Simulation summary

compound & space group & theory & calculated band gap [eV] \\
\hline
WSi2N4 & P63/mmc, #194 & DD-RSH-CAM with spin-orbit coupling & 2.9 \\
Na4MgHgF8 & F-43m & r²SCAN & 3.8 \\
Li2CuSb & P4/nmm, #129 & HSE & 0.8 \\
Cs8HgTl4In6 & R3c, #161 & HSE & 0.4 \\
Al2Ti3O9 & C2/c, #15 & DD-RSH-CAM & 5.0 \\
TiGeO4 & Cmmm & r²SCAN & 1.7 \\
RbNbS2 & P63/mmc & HSE & 1.0 \\
Bi14O14(TeO3)4Te3 & Fmm2 & HSE & 0.8 \\